First-principles data

Task: estimate the r2SCAN-L result for CdHg2Mg2S4Se [Imm2] (remark: doubtful: it includes the strain energy of another functional's geometry).
Answer: alloy formation enthalpy from the Imm2 parent compounds Cd₃Mg₂S₄Se and Hg₃Mg₂S₄Se 5.677 meV atom⁻¹